Calculated properties

formula & system & functional & remark & result \\
\hline
rupture of the Si–N linkage upon H2F3⁻ attack on Si(NH2)(OH)2–NHSiH3 (a molecular model of silicon nitride) in aqueous media & 3 further explicit waters, etchant at 1 mol/L, associative path & ωB97M-V/SMD//B3LYP-D4 & this method missed its lab check; probably overstates the barrier, as another protonated group would leave first; ωB97M-V's Si-N barriers are far below those from measured etch rates & Gibbs energy barrier at 25 °C (largest rise from the reactants or any minimum reached first) 40.7 kJ/mol; log10 of the Eyring rate per bond in s⁻¹ (25 °C, 1 mol/L of etchant) 5.7 \\
(2×1)-reconstructed Ge(100) with one H on every dimer atom after H→Br exchange of 3.1 per nm² & 1.28 nm² cell & r²SCAN+rVV10 & - & number of broken back bonds in the cell 0 \\